Computed values

With HSE06 on r²SCAN geometries, we obtain for an O atom (bonded to 2 Ga and 1 Zn; 3.61 Å from the defect) at interstitial H (charge -1; as a hydroxyl; nearest metals Zn at 2.5 Å, Ga at 2.5 Å, Ga at 2.6 Å, Ga at 2.6 Å and Ga at 2.8 Å) in amorphous Ga-Zn mixed oxide with a molar Ga-to-Zn ratio of 5:1 (remark: such values missed their lab check; a learned potential made the glass; metals trap two of the electrons) a ¹⁷O QCC (C_Q) of 5.80 MHz. With HSE06 on r²SCAN geometries, we obtain for an O atom (bonded to 3 In and 1 Ga at 1.86 to 2.43 Å) in amorphous In-Ga oxide (In:Ga = 1:1) (defect-free, quenched sample 7) (remark: such values missed their lab check; a learned potential made the glass; the sign means little, as η is near 1) a ¹⁷O QCC (C_Q) of -2.71 MHz. Calculations on an O atom (bonded to 2 Ga and 1 Zn; 3.08 Å from the defect) at an O vacancy (charge 0; the missing O was bonded to 2 Ga and 1 Zn; nearest metals Ga at 1.5 Å, Ga at 1.7 Å, Zn at 2.5 Å, Ga at 3.5 Å and Ga at 3.8 Å) in amorphous Ga-Zn mixed oxide with a molar Ga-to-Zn ratio of 1:1 with r²SCAN (remark: such values missed their lab check; a learned potential made the glass) yield a ¹⁷O QCC (C_Q) of 4.82 MHz and an EFG asymmetry parameter η of 0.54. With r²SCAN, we obtain for an O atom (bonded to 3 Ga at 1.81 to 1.97 Å) in amorphous oxide with a metal composition of In:Ga:Zn = 1:4:1 (defect-free, melt-quenched sample 3) (remark: such values missed their lab check; a learned potential made the glass) a ¹⁷O QCC (C_Q) of 3.63 MHz and an EFG asymmetry parameter η of 0.12.